ωB97M-V//ωB97X-D3(BJ) run on the gas-phase dissociation WCl5(OH)⁺ → WCl5 + OH⁺ (remark: not checked against measurements) finished: dissociation energy at 0 K = 5.77 eV
harmonic transition-state theory on r2SCAN+rVV10//rev-vdW-DF2 run on bond-breaking step that turns adsorbed CH3CH(CH3)NC(CH2)NC(CH3)CH3 into adsorbed CH3CH(CH2)NC(CH2)NC(CH3)CH3 plus hydrogen adatom on Ni/Si-terminated NiSi(111) (remark: the same calculation in rev-vdW-DF2 missed its lab check on barriers) finished: 200 °C forward rate constant, log10(k/s⁻¹) = -5.0, 300 °C forward rate constant, log10(k/s⁻¹) = -1.8, 400 °C forward rate constant, log10(k/s⁻¹) = 0.4
DFT-r2SCAN run on interstitial O near the interface of SiO2 on Si(001) under 1.5% biaxial compression, 0.1 Å into the Si from interface 1, bonded to 2 Si at charge 0, bonded to 2 Si at charge -2 (remark: one site in one model; shallow levels aren't counted) finished: stable charge state throughout the Si band gap = 0.00 e
r2SCAN+rVV10 run on NMe3 adsorbed on bare Ru(0001), undissociated, 0.99 molecules/nm² finished: shortest bond from adsorbate N to surface Ru = 2.29 Å, largest change in carbon-nitrogen bond length on adsorption = 0.027 Å
DFT-HSE06 run on t-phase (P42/nmc) Hf0.5Zr0.5O2 with Gd and Ti dopants on 12.5% and 6.25% of the cation sites and compensating vacancies on 3.12% of the O sublattice, cell and ions relaxed to zero stress, single Hf13Zr13Gd4Ti2O62 SQS cell (remark: not checked against measurements; the tetragonal cell is distorted, and is tetragonal only on average) finished: one third of the trace of the optical dielectric tensor = 4.47
DD-PBE0 on r2SCAN geometries run on Zn_i in amorphous Al2SiO5, averaged over the lowest-energy site in each cell (remark: not checked against measurements; a learned potential made the glass) finished: ε(2+/0) − E_v = 5.09 eV
r2SCAN-D4/SMD//B3LYP-D4 run on H2O2 + InCl2(NH2)(H2O) reaction yielding InCl2(ONH2)(H2O) + H2O in water, 1 M undissociated species in pure water, implicit solvent only (remark: checked against only a few measurements) finished: Gibbs free energy of reaction at 25 °C = -69.1 kJ mol⁻¹
HSE06 ΔSCF run on amorphous Al2O3 on an amorphous In3GaZn2O8 substrate, In atom (bonded to 6 O at 2.12 to 2.28 Å; 6.6 Å into the amorphous In3GaZn2O8 from the interface) in a stack (remark: atoms' shifts narrowly missed their lab check; one small model of the interface) finished: In 3d binding energy shift relative to the average inside the amorphous In3GaZn2O8 = -0.36 eV
transition-state theory on ωB97M-V//r2SCAN+rVV10 run on amorphous SiO2 with 4.1 OH per nm², HfCl4 adsorbed on a full inhibitor layer of HCOOH (bound by HCOOH + OH* → CHO2* + H2O; 4.1 per nm²), 1.45 nm² cell, gas at 10 Pa (remark: not checked against measurements; one patch of a glass that a learned potential made; the slab has a lower form; with estimated vibrations) finished: log10(θ) at adsorption-desorption equilibrium for the intact molecule, 250 °C, reactions ignored = -0.6
r2SCAN+rVV10 run on wurtzite AlN with 25% La on the cation sublattice, the La atoms filling neighboring basal planes in turn, stress-free conditions, Al36La12N48 computational cell, 48 formula units reversing polarization by the lowest-barrier unconstrained path located finished: V_TS per cation = 24.73 Å^3, saddle-point c/a ratio = 1.714, calculated VBM–CBM gap (at the transition state) = 1.70 eV
rev-vdW-DF2 run on Cl elimination from adsorbed cyclo[CH(SiCl3)CHCHCHCH] to adsorbed cyclo[CH(SiCl2)CHCHCHCH] plus adsorbed Cl on the Si-terminated TaSi2(10-12) surface (remark: this method missed its lab check) finished: E_TS − E_IS, with the adsorbed reactant as initial state = 1.39 eV, transition-state energy referenced to the vapour-phase reactant = 0.09 eV
PBEsol on r2SCAN+rVV10 geometries run on unsupported 6-cation-layer (010) slab cleaved from ferroelectric o-ZrO2 (Pca21), polar axis ∥ c, double-sided NH3 adsorption at 2 per 27 Å² per face (remark: not checked against measurements; sensitive to the arrangement of H) finished: absolute difference in E_vac between the top and bottom surfaces = 0.00 eV
PBEsol ΔSCF on r2SCAN+rVV10 geometries run on OH-terminated m-HfO2(-111) (terminal OH: 2.3 nm⁻², bridging OH: 2.3 nm⁻²), N atom (in C8H21HfN2O; bonded to 2 C and Hf) of the adsorbed product of the step O-Hf(NEt2)3* + H2O → O-Hf(NEt2)2(OH)* + HNEt2 (earlier: Hf(NEt2)4 binds at O-H and loses NEt2 as HNEt2), surface concentration Γ = 0.76 nm⁻² (remark: its lab check passed, but had no case like this; the product may have lower forms) finished: nitrogen 1s ionisation energy referred to the adsorbate-free surface's vacuum level after calibration against a single measured line = 402.74 eV
HSE06 on r2SCAN geometries run on Li_i in amorphous ZrO2, Fermi level in the centre of the gap (remark: not checked against measurements; a learned potential made the glass) finished: energetically favoured charge state = 1 e
LAK ΔSCF on r2SCAN geometries run on In2O3 with an amorphous structure, O atom (neighbours In at 2.03 Å (which has 5 O), In at 2.21 Å (5 O), In at 2.29 Å (6 O), In at 2.29 Å (6 O); 2.66 Å from the defect) at an O vacancy holding one H (charge +1; as H on metal; the missing O was bonded to 4 In; nearest metals In at 1.9 Å, In at 2.2 Å, In at 2.3 Å, In at 2.5 Å and In at 3.7 Å) (remark: not checked against measurements; a learned potential made the glass; without the cell's charged background, about 0.2 eV higher per unit of positive charge) finished: core-electron binding energy shift ΔCEBE of O 1s from the O mean in the defect-free film = 0.58 eV
HISS run on an N vacancy near the interface of amorphous Al2O3 on amorphous Si3N4, 0.2 Å into the amorphous Si3N4 from interface 2, at a site bonded to 2 Al + 2 Si (remark: one site in one model; a metastable level in HSE06; the defect moves or rebonds away from this site; includes a wider rearrangement of the stack; not converged with the cell's size; the same calculation in HSE06 missed its lab check) finished: +3/+2 trap level above the valence band edge of amorphous Si3N4 = 3.50 eV